formula; space group; functional; result
yttrium rhodium iridium boride (YRhIrB2); I-4m2, tetragonal; r²SCAN; "nearest neighbours (Ir–B) 2.15 Å; nearest neighbours (Rh–B) 2.15 Å; nearest neighbours (Y–B) 3.04 Å"
SrTlTeI; R3m, rhombohedral; r2SCAN+rVV10; "nearest neighbours (Sr–Te) 3.26 Å; nearest neighbours (Tl–Te) 3.30 Å; nearest neighbours (Sr–I) 3.35 Å"